Calculated properties

r2SCAN+rVV10 shifted to the HSE06 gap run on K3Sm3ThSe8 [R-3m] finished: long-wavelength index of refraction = 2.29, high-frequency dielectric constant ε∞ = 5.25, refractive index n (λ = 589 nm) = 2.45, Δn(λ → ∞) = 0.174, Δn at 589 nm = 0.240, absorption threshold for vertical transitions at α = 1 μm⁻¹ = 3.16 eV